TiFeSb (F-43m); r2SCAN; net magnetic moment: 0.3 μB/atom
Nb2PdIn (Fm-3m); r2SCAN; net magnetic moment: 0.0 μB/atom
Y3Pd(PO4)4 (P1); r2SCAN (remark: the magnetic order is undecided); net magnetic moment: 0.0 μB/atom
MnWO4 (P2/c); r2SCAN+U+rVV10; net magnetic moment: 0.0 μB/atom
Sr5Pt2Zn5 (C2/m); r2SCAN; net magnetic moment: 0.0 μB/atom
La27Pt17Cu (P1); r2SCAN; net magnetic moment: 0.0 μB/atom
Mg3Si2 (P4/mbm); revTPSS; net magnetic moment: 0.0 μB/atom
HgGa4As4Se (Cm); HSE06+D3; net magnetic moment: 0.0 μB/atom
Cs2Ag2ZrTe4 (C222); r2SCAN+rVV10; net magnetic moment: 0.0 μB/atom
InGeTe3 (R-3); HSE06+D3; net magnetic moment: 0.0 μB/atom
CaLaSn2 (Amm2); r2SCAN; net magnetic moment: 0.0 μB/atom
Rb3In2Sb3 (Cmcm); r2SCAN+rVV10; net magnetic moment: 0.0 μB/atom
MgGa2SiN4 (Pmn21); optB86b-vdW; net magnetic moment: 0.0 μB/atom
Rh3Te2 (Cmcm); r2SCAN+rVV10; net magnetic moment: 0.0 μB/atom
IrPt2 (P-3m1); r2SCAN; net magnetic moment: 0.0 μB/atom
Ag16BiGa15Te8S24 (P1); r2SCANh; net magnetic moment: 0.0 μB/atom